Calculated properties

NbAg4 (space group R-3m, No. 166) was studied in r2SCAN+rVV10 (remark: doubtful: it includes the strain energy of another functional's geometry), where its formation energy equals 0.13 eV atom⁻¹.
Within r²SCAN, Ti3Ni4Ge4 (space group Immm, No. 71) (+1% biaxial strain in the (001) plane) is found to have a unit cell dimension a of 3.815 Å, a lattice constant b of 6.498 Å, a lattice constant c of 12.32 Å, a ρ of 7.270 g cm⁻³, an avg. NN distance r_NN of 2.422 Å and a shortest Ti nearest-neighbour distance of 2.631 Å.
Within PBEsol+D3(BJ), Ga3Se2S (space group P3m1) (-1.5% biaxial strain in the (0001) plane) is found to have a V/N of 21.8 Å³ per atom.
Pd5Co2SiGe3 (space group P3m1, No. 156) was studied in GGA-PBEsol, where its V/N equals 14.3 Å³ per atom.